Simulation summary

## LaPd$_2$GaGe (P4/nmm, No. 129)
r²SCAN results
electronic density of states at the Fermi level N(E<sub>F</sub>): 0.67 per eV per atom

## C<sub>4</sub>La<sub>2</sub>Ru (Ibam, No. 72)
r²SCAN results
electronic density of states at the Fermi level N(E<sub>F</sub>): 0.15 per eV per atom

## Ca<sub>2</sub>GePt<sub>3</sub>Si<sub>4</sub> (P-4m2, No. 115)
r²SCAN results
electronic density of states at the Fermi level N(E<sub>F</sub>): 0.38 per eV per atom

## La2Rh3In (R-3m)
r²SCAN results
electronic density of states at the Fermi level N(E<sub>F</sub>): 0.41 per eV per atom

## Pt<sub>5</sub>Sn<sub>2</sub>Y (Immm, No. 71)
r²SCAN results
electronic density of states at the Fermi level N(E<sub>F</sub>): 0.30 per eV per atom

## AgCu<sub>3</sub>In (C2/m, No. 12)
r²SCAN results
electronic density of states at the Fermi level N(E<sub>F</sub>): 0.27 per eV per atom

## MoN<sub>2</sub>Y (Pnma, No. 62)
r²SCAN results
electronic density of states at the Fermi level N(E<sub>F</sub>): 0.077 per eV per atom

## Ba<sub>4</sub>BrISe<sub>2</sub> (P2/m, No. 10)
r²SCAN+rVV10 results
electronic density of states at the Fermi level N(E<sub>F</sub>): 0.46 per eV per atom

## CaCuSn2 (Immm)
r²SCAN results
electronic density of states at the Fermi level N(E<sub>F</sub>): 0.29 per eV per atom

## As<sub>4</sub>HfMgSc<sub>2</sub> (P2/m, No. 10)
r²SCAN results
electronic density of states at the Fermi level N(E<sub>F</sub>): 0.12 per eV per atom

## Sr3Ag2Sn4 (C2/m)
r²SCAN results
electronic density of states at the Fermi level N(E<sub>F</sub>): 0.39 per eV per atom

## Hf6N5 (C2/m)
r²SCAN results
electronic density of states at the Fermi level N(E<sub>F</sub>): 0.33 per eV per atom

## Ba2SrCaPt (P4/mmm)
r²SCAN results
electronic density of states at the Fermi level N(E<sub>F</sub>): 0.66 per eV per atom

## CuNi<sub>3</sub>Rh<sub>3</sub> (P6<sub>3</sub>/m, No. 176)
r²SCAN results
electronic density of states at the Fermi level N(E<sub>F</sub>): 1.13 per eV per atom

## Bi<sub>2</sub>Ca<sub>2</sub>SSc<sub>2</sub> (I4/mmm, No. 139)
r²SCAN+rVV10 results
electronic density of states at the Fermi level N(E<sub>F</sub>): 0.72 per eV per atom

## Hf5C4N (Immm)
r²SCAN results
electronic density of states at the Fermi level N(E<sub>F</sub>): 0.14 per eV per atom